DFT results

C8H6O5Pb (space group P21/c); r2SCAN+rVV10; theoretical band gap 3.39 eV
trigonal CaPtIrO6 (space group #163); r²SCAN; sizes of spin moments (with spin-orbit coupling, Ir) 0.92 μB; sizes of spin moments (with spin-orbit coupling, O) 0.18 μB
hexagonal NbVGaC (space group #186); r²SCAN; plasma frequency 4.02 eV; rms Fermi velocity 3.79 ×10⁵ m/s; resistivity times mean free path 12.9 ×10⁻¹⁶ Ω m²; lowest plasma frequency 2.64 eV; highest plasma frequency 4.56 eV; resistivity times mean free path along best axis 10.5 ×10⁻¹⁶ Ω m²
monoclinic KCu2H3S2O10 (space group #12); r²SCAN; distance to the next valence band of its spin 0.34 eV
orthorhombic Sr2PtGa3 (space group #69); r²SCAN; interband ε2 (0.5 eV) 91; interband ε2 (0.75 eV) 44; interband ε2 (1 eV) 22; interband ε2 (1.25 eV) 19; interband ε2 (1.5 eV) 21; interband ε2 (2 eV) 7.7
HfTi2Nb3 (space group P-1); r²SCAN; plasma frequency 3.35 eV; rms Fermi velocity 2.44 ×10⁵ m/s; resistivity times mean free path 11.7 ×10⁻¹⁶ Ω m²; lowest plasma frequency 3.00 eV; highest plasma frequency 3.67 eV; resistivity times mean free path along best axis 9.90 ×10⁻¹⁶ Ω m²
tetragonal ordered Cs0.5Rb0.5I (space group #123); r2SCAN+rVV10; nearest neighbours (Rb–I) 3.81 Å; nearest neighbours (Cs–I) 3.91 Å
cubic Sr4Fe3InO12 (space group #229); r2SCAN+U; volume 11.9 Å³/atom
hexagonal Ti5Sb (space group #189); r²SCAN; magnetisation 0.004 T; spin polarisation at Fermi level -9 %
cubic LiSc5S8 (space group #216); r²SCAN; electrons per atom (filled shells, Sc 3d) 1.6; electrons per atom (filled shells, S 3p) 4.9; band centre from the valence band top (filled shells, S 3p) -1.76 eV
Sr2ZnOsO6 (space group I4/m); r²SCAN; site moments (Os) 0.90 μB
Sc3RuAu2 (space group P4/mmm); r²SCAN; nearest neighbours (Sc–Ru) 2.78 Å; nearest neighbours (Sc–Au) 2.92 Å